First-principles data

* Mo3Al [Pm-3n], indium-for-molybdenum substitution: r²SCAN partial charge on indium from Bader analysis -0.27 e, magnetic moment on the In atom 0 μB, V_rel 6.8 Å³, closest In-Mo contact 2.62 Å, closest In-Al contact 2.80 Å
* NbC [Fm-3m], added In atom, having taken the site of one C, which it pushed off: r²SCAN partial charge on indium from Bader analysis -0.16 e, magnetic moment on the In atom 0 μB, V_rel 25.1 Å³, closest In-C contact 2.16 Å, closest In-Nb contact 2.51 Å
* TaSi2 [P6_222], indium diffusing by the vacancy mechanism, replacing silicon, with a silicon-site vacancy as its partner: r²SCAN Bader atomic charge of indium in the transition-state configuration -0.01 e, magnetic moment of In at the transition state 0 μB, V_rel (saddle point) 9.3 Å³, d_min(In-Si) at the TS 2.65 Å, d_min(In-Ta) at the TS 2.71 Å
* (OH + H)/Si(100)-(2×1) (one pair per dimer, all OH on one side of the row), In atom (bonded to 3 Cl, and to O of the surface) of intact adsorbed InCl3, adsorbed at a surface density of 0.85 × 10¹⁴ per cm²: r2SCAN on r2SCAN+rVV10 geometries (remark: the surface is metastable, as it has a lower form; less sure, as electrons probably drifted into a level that the hole pulls down) In Bader charge (core-hole state, incl. hole charge) 2.04 e, increase in the adsorbate's Bader electron population with the core hole (an overestimate of the charge transfer) 0.24
* wurtzite GaN [P63mc], In on Ga's site next to Sc on Ga's site, charge 0, atom: In with 4 N at 2.10 to 2.11 Å, part of the defect: r²SCAN net Bader charge on In in the ground state 1.53 e
* α-quartz-type SiO2(10-10) with a vicinal silanol density of 7.6 per nm², In atom (in C2H6In; bonded to 2 C, and to 2 O of the surface) of the adsorbed product of the step O-H* + InMe3 → O-InMe2* + CH4, adsorbed at a surface density of 0.76 × 10¹⁴ per cm²: r2SCAN on r2SCAN+rVV10 geometries (remark: the product may have lower forms) In Bader charge (ground state) 1.41 e, In Bader charge (core-hole state, incl. hole charge) 1.83 e, increase in the adsorbate's Bader electron population with the core hole (an overestimate of the charge transfer) 0.18
* CuAu-I ordered InGaAs2 [P-4m2], Be on Ga's site, In and Ga in alternate (001) planes (the real alloy is mostly random), charge -1, atom: In with 4 As at 2.61 to 2.64 Å, 4.1 Å from the defect: r²SCAN net Bader charge on In in the ground state 0.70 e, In Bader charge variation ΔQ with respect to the perfect lattice -0.01 e
* ZrSi2 [Cmcm], indium hopping between interstitial positions, lattice parameters ordered b > a > c: r²SCAN Bader atomic charge of indium in the transition-state configuration -0.17 e, magnetic moment of In at the transition state 0 μB, V_rel (saddle point) 29.8 Å³, d_min(In-Si) at the TS 2.44 Å, d_min(In-Zr) at the TS 2.86 Å
* zinc-blende InP [F-43m], Ti on In's site, charge +1, atom: In with 4 P at 2.55 to 2.61 Å, 4.2 Å from the defect: r²SCAN net Bader charge on In in the ground state 0.83 e, In Bader charge variation ΔQ with respect to the perfect lattice 0.01 e